Computed values

## interstitial H in amorphous In-Ga-Zn-O with an In:Ga:Zn atomic ratio of 1:2:1, structure 1, 171 atoms per cell
r²SCAN results
remark: a learned potential made the glass; not checked against measurements
average site energy over all O sites, referenced to the lowest-energy configuration found, q = +1: 0.92 eV
standard deviation of the energy distribution over all O sites, +1 charge state: 0.33 eV

## CH3CH2CH2(ads) → CH3CH2CH(ads) + H(ads) on the Mo(110) surface
r²SCAN+rVV10//rev-vdW-DF2 results
remark: not checked against measurements
reaction energy for separately adsorbed reactants and products: -0.37 eV

## beta-Si3N4, Sb(Si) center, net magnetization 1 μB (q = -2), 0 μB (q = -3)
HISS + one-dimensional multiphonon theory with HSE06 coupling results
remark: it has rearranged away from the named sites; one vibration describes it poorly; the repulsion is overstated; depends on where the coupling is taken; such values missed their lab check badly, and real capture can be far faster
electron-capture cross section of the -2 charge state at 300 K, direct multiphonon process: 4.8e-20 cm²

## Al2SiO5 with an amorphous structure, one H2O molecule, deepest energy well in a single cell, centered 2.09 Å from the closest atom of the undisturbed matrix, with a closest contact of 1.47 Å between H and O
rev-vdW-DF2 on r²SCAN+rVV10 geometries results
remark: not checked against measurements; a learned potential made the glass; bonds of the glass change; for the intact gas, which may also react with the glass
incorporation energy relative to the isolated gas species (negative if bound): -0.84 eV

## CH2CH surface species on NiSi(010) with Ni and Si in the outermost layer (axis lengths b < a < c)
optB88-vdW//rev-vdW-DF2 results
remark: the same calculation in rev-vdW-DF2 missed its lab check
E_f (vs. CH4(g), H2(g)): 1.37 eV

## the gas-phase reaction ScCl2(OiPr) → ScCl2 + OiPr
PBE0-D3(BJ) results
r(Sc-O), leaving ligand, reactant geometry: 1.815 Å
total Wiberg-Mayer bond index to the leaving ligand: 1.08
relaxed force constant of the dissociating bond: 413 N/m
Q_Bader(L), L = leaving ligand, reactant geometry: -0.60 e
ΔE_elec for dissociation into unrelaxed fragments: 496 kJ mol⁻¹

## Cu(CH3NC(CH3)NCH2) adsorbed on Al-terminated θ-CuAl2(001)
rev-vdW-DF2 results
remark: some starts fell apart, so it may be short-lived
q_ads (Bader): -1.88 e
ΔΦ upon adsorption (1 adsorbate per 1.46 nm²): -0.52 eV
maximum harmonic vibrational wavenumber of the adsorbate: 3061 cm^-1

## monoclinic HfO2(010) between W(110) electrodes, Hf atom (bonded to 5 O at 2.03 to 2.49 Å and 1 W at 3.23 Å; 2.7 Å into the monoclinic HfO2(010) from the electrode's outer plane) in a stack
r²SCAN results
remark: one small model of the interface
net atomic charge of Hf from Bader analysis of the ground state: 2.33 e
number of electrons gained by the core-ionized atom in bands within ~1 eV of E_F: 0.51

## H interstitial in amorphous In-Zn-O (In:Zn = 1:2), Δμ = 0 relative to ½H2, E_F = CBM, sample 4 with 156 atoms
HISS results
remark: a learned potential made the glass; not checked against measurements; includes a lasting rearrangement of the glass
formation energy of a hydroxyl with two nearby trapped electrons at the most stable site in charge state -1: 0.20 eV

## amorphous In-Ga oxide (In:Ga = 3:1), O atom (bonded to 2 In and 1 Ga at 1.90 to 2.17 Å), defect-free, quenched sample 4
HSE06 on r²SCAN geometries results
remark: such values missed their lab check; a learned potential made the glass
electric quadrupole coupling constant C_Q of the O-17 nucleus: 6.56 MHz

## TiN(001)/amorphous HfO2/TiN(001) with an excess of 5.2 O atoms nm⁻², Ti atom (bonded to 5 N at 2.04 to 2.13 Å and 1 O at 2.20 Å; bonded to the added O; 2.2 Å into the electrode from the electrode's outer plane) at interstitial O (2.3 Å into the electrode from the electrode's outer plane) in a stack
PBEsol ΔSCF on r²SCAN geometries results
remark: atoms' shifts narrowly missed their lab check; one small model of the interface; the stack has a lower, rebuilt form; includes a wider rearrangement of the stack
Ti 2p binding energy shift with respect to the same atom without the defect: 0.09 eV
Ti 2p core-level shift in the initial-state approximation, with respect to the same atom in the absence of the defect: 0.16 eV
final-state contribution to the Ti 2p core-level shift relative to the same atom without the defect: -0.07 eV

## MeSO3H adsorbed on hydroxylated monoclinic ZrO2(-111), with 4.5 bridging OH per nm², coverage 0.75 per nm², intact
r²SCAN+rVV10 results
remark: at best metastable, as a reacted form is lower in r2SCAN+rVV10; a bond of the surface opens
adsorbate net charge from Bader analysis: -0.05 e
VL shift upon adsorption: 0.23 eV

## ZnInGaO4 (R3m), P on O's site, ordered model, (3 Ga + 1 Zn)-coordinated O site, charge -1, no free-carrier scattering, 1e20 defects/cm³, averaged over directions
r²SCAN + T-matrix and Boltzmann transport results
remark: this method missed its lab check on dopants that give free carriers; the defect's scattering is probably a little low; the real, disordered material conducts heat much less well
lattice thermal conductivity κ_L at 200 K: 26.4 W/m-K
lattice thermal conductivity κ_L at 400 K: 12.9 W/m-K
lattice thermal conductivity κ_L at 600 K: 8.76 W/m-K

## Ni(CO)4 on Al/Ni-terminated NiAl(110) with 2.1 preadsorbed C2H5 per nm², supercell area of 0.94 nm²
RPBE//rev-vdW-DF2 results
remark: the same calculation in rev-vdW-DF2 missed its lab check on clean surfaces; an adsorbed state may be short-lived; it binds differently on the clean surface
ΔE_ads relative to the clean surface (positive = weaker adsorption): -0.53 eV

## bare copper(111), reaction Ru(tmm)(CO)3 → Ru(tmm)(CO)2* + CO* (Ru(tmm)(CO)3 = tricarbonyl(trimethylenemethane)ruthenium) at a full inhibitor layer of diethyl sulfide (bound by Et2S → C4H9S* + ½ H2; 2.7 per nm²), in-plane cell area 1.48 nm², pressure of the gas 10 Pa
transition-state theory on rev-vdW-DF2//r²SCAN+rVV10 results
remark: not checked against measurements; the inhibitors move aside, over an unknown barrier; the product can fall back, so it assumes a further step that takes 1 s; the top may be a constrained point on the way into the layer; with estimated vibrations
log10(net TOF / s⁻¹) at 150 °C, without competing reactions: -22.9
log10(net TOF / s⁻¹) at 250 °C, without competing reactions: -21.0
log10(net TOF / s⁻¹) at 350 °C, without competing reactions: -19.8

## hexagonal ZrBaSe3 (P63/mmc), r2SCAN-optimized geometry
r²SCAN results
remark: without dispersion, so weakly bound layers or chains may lie too far apart; its Fermi surface is small, so slight doping could change this greatly; it has a gap, or nearly one, in some functional, so may be no metal
ballistic conductance per unit area across the (0001) plane: 0.00579 ×10¹⁵ S/m²
ballistic conductance per unit area across the (10-10) plane: 0.00795 ×10¹⁵ S/m²
ballistic conductance per unit area across the (11-20) plane: 0.00801 ×10¹⁵ S/m²
ballistic conductance per unit area across the (10-11) plane: 0.00675 ×10¹⁵ S/m²

## O interstitial in amorphous In2O3, site that forms a peroxide in charge state 0, with O–In bond lengths of 2.13 and 2.32 Å for one O and 2.18, 2.20 and 2.47 Å for the other
HISS results
remark: a learned potential made the glass; not checked against measurements, and a related check on crystals missed; one site in one model
(0/2−) level's depth below the conduction band minimum: 1.52 eV
(0/2−) level relative to the valence band maximum: 1.32 eV

## reaction Ru(dmbd)(CO)3(g) + 3 HCHO(g) → Ru(s) + CH3CCH(g) + 3 C2H4(g) + 3 CO2(g), dmbd: 2,3-dimethylbutadiene
ωB97M-V with measured sublimation enthalpies results
remark: this method missed its lab check
enthalpy of reaction at 298 K: -0.88 eV

## substitutional N on the O site in amorphous Ga-Zn-O (Ga:Zn = 2:1), O site, original bond lengths Ga–O 1.94 Å, Zn–O 1.97 Å, Zn–O 1.98 Å, Ga–O 2.13 Å
r²SCAN results
remark: a learned potential made the glass; not checked against measurements, and a related check on crystals missed; one site in one model
(+/−) level relative to the valence band maximum: 0.23 eV

## Si(100)-(2×1), with one H on each dimer atom, reaction Mo(MeCp)(CO)2(NO) → Mo(CO)2(NO)* + MeCp* (opening one of the surface's Si-Si bonds; Mo(MeCp)(CO)2(NO) = dicarbonyl(methylcyclopentadienyl)(nitrosyl)molybdenum), 1.18 nm² cell, gas at 10 Pa
transition-state theory on r²SCAN+rVV10 results
remark: this method missed its lab check on sticking probabilities; a lower path may exist; with estimated vibrations
log10 of the prefactor of the reaction from the adsorbed state in s⁻¹ at 250 °C: 12.7
log10 of the surface reaction rate constant relative to the adsorbed state, k in s⁻¹, T = 250 °C: -14.5

## c-HfO2 (100) slab in vacuum (Fm-3m, 6 cation layers), uncovered surfaces, symmetry kept fixed
r²SCAN+rVV10 results
remark: not checked against measurements; keeps its phase only while its symmetry is held; the k-mesh can miss a band edge
E_vac − E_CBM(bulk) averaged over both faces: 3.85 eV

## 4H-SiC, (N(i)–H(i)) defect complex, net magnetization 1 μB (q = +1), 0 μB (q = 0)
r²SCAN results
generalised configuration coordinate offset ΔQ between the +1 and 0 charge states: 0.66 amu^½ Å
peak atomic displacement for the +1/0 charge-state pair: 0.05 Å

## aqueous equilibrium C10H18N2O8²⁺ ⇌ C10H17N2O8⁺ + H⁺, ligand, in any protonation state: ethylenediaminetetraacetate
r²SCAN-D4/SMD//B3LYP-D4 with 12 explicit outer waters results
remark: the method's mean absolute error on like measurements is 2.0 log units
acid dissociation constant (pKa) at 25 °C: -2.6

## Ni2LiSi (Fm-3m), r2SCAN-optimized geometry
LAK + Boltzmann transport with a constant mean free path results
remark: the same calculation in r2SCAN missed its lab check
single-band carrier concentration at 295 K from the absolute value of the mean R_H: 53.7 ×10²² cm⁻³
Hall mobility μ_H at 295 K per nanometer of mean free path: 0.182 cm² V⁻¹ s⁻¹